[r2SCAN+rVV10] monoclinic PtBiLaO5 in Cc, no spin: theoretical smallest valence-to-conduction band separation at the same k-point = 1.10 eV
[HSE06+D3] triclinic ScAsF8 in P-1: theoretical smallest valence-to-conduction band separation at the same k-point = 8.09 eV, density = 3.26 g/cc
[HSE] orthorhombic MgCs6Ge6Si2 in Fmm2: theoretical smallest valence-to-conduction band separation at the same k-point = 1.87 eV, theoretical E_gap with SO coupling = 1.87 eV, density = 3.84 g/cc, E_compound − E_competing phases = 12 meV per atom
[r²SCAN] monoclinic Na2AlO4B in P21/c: theoretical smallest valence-to-conduction band separation at the same k-point = 4.47 eV
[HSE] monoclinic Hf2ZnO5 in Cc: theoretical smallest valence-to-conduction band separation at the same k-point = 5.82 eV, theoretical E_gap with SO coupling = 5.78 eV
[HSE] orthorhombic CaSrGe in Pnma: theoretical smallest valence-to-conduction band separation at the same k-point = 0.88 eV, theoretical E_gap with SO coupling = 0.86 eV
[HSE] MgZnScAlS5 in P21/m: theoretical smallest valence-to-conduction band separation at the same k-point = 2.56 eV
[r2SCAN+U+rVV10] rhombohedral SnNiO3 in R-3: theoretical smallest valence-to-conduction band separation at the same k-point = 2.43 eV